Calculated properties

Crystal & Case & Functional & Remark & Result \\
\hline
short-circuited W(110)/Hf$_{0.5}$Zr$_{0.5}$O$_2$(001)/W(110) capacitor with a polar Pca2_1 film & 8 cation planes thick, ordered alloy, bcc W strained to fit the film, abrupt single-domain model, polarization counted from cubic fluorite, with Pt in place of the metal of the electrode's first plane at its top interface, polarized away from the top interface, planes counted from the interface that the polarization points away from & r²SCAN+rVV10 & not checked against measurements; an electrode reconstructed & density of states at the Fermi level in cation plane 7 0.0085 per eV per cation; density of states at the Fermi level in cation plane 8 0.22 per eV per cation \\
adsorbed Al(CH$_3$)I → adsorbed Al(CH$_3$) + adsorbed I on θ-CuAl$_2$(101) with Al/Cu termination & - & r²SCAN+rVV10//rev-vdW-DF2 & the same calculation in rev-vdW-DF2 missed its lab check & activation barrier from the adsorbed reactant 0.11 eV \\